DFT results

- LiSrSb (P-6m2): r²SCAN+rVV10 density 4.21 g/cm³, cohesive energy 3.15 eV/atom
- Tl2I3Br (C2/m, No. 12): r²SCAN+rVV10 density 6.46 g/cm³, energy above competing phases 38 meV/atom, cohesive energy 2.29 eV/atom
- Zr5AlC3H (P3m1): r2SCAN density 5.80 g/cm³, energy above competing phases 41 meV/atom, cohesive energy 6.55 eV/atom, states at Fermi level 0.41 per eV per atom
- YRu (Pm-3m, No. 221): r2SCAN density 8.09 g/cm³, cohesive energy 5.50 eV/atom, states at Fermi level 0.602 per eV per atom
- NaAgSn2Te3 (R3m): PBE density 5.48 g/cm³, energy above competing phases 53 meV/atom, cohesive energy 2.80 eV/atom
- LiSc2Os (Fm-3m, No. 225): r2SCAN density 6.91 g/cm³, energy above competing phases 4 meV/atom, cohesive energy 4.76 eV/atom, states at Fermi level 0.72 per eV per atom
- BeP2O4F4 (C2, No. 5): r2SCAN density 2.35 g/cm³, energy above competing phases -36 meV/atom, cohesive energy 5.07 eV/atom
- KBaScH6 (F-43m): r²SCAN+rVV10 density 2.61 g/cm³, energy above competing phases 142 meV/atom, cohesive energy 2.80 eV/atom
- CaPt2Si (I4/mcm, No. 140): r2SCAN density 10.39 g/cm³, energy above competing phases 338 meV/atom, cohesive energy 5.27 eV/atom, states at Fermi level 0.23 per eV per atom
- CaOs2As2 (I4/mmm): r2SCAN density 10.36 g/cm³, energy above competing phases 232 meV/atom, cohesive energy 5.18 eV/atom, states at Fermi level 0.28 per eV per atom
- rhombohedral PbZrO3 (R3m, No. 160): r2SCAN density 7.82 g/cm³, energy above competing phases 30 meV/atom; vs observed: PbZrO3 (Pbam): density 8.3 g/cm³
- HfSi (Cmcm, No. 63): r2SCAN density 10.16 g/cm³, states at Fermi level 0.22 per eV per atom; vs observed: HfSi (FeB type, Pnma): density 10.27 g/cm³